Computed values

Crystal; Symmetry; Method; Average electron effective mass [m_0]
V2Se5; Pmmn; MVS; 1.08
C14H8Se2; P21/c, #14; TASK; 2.44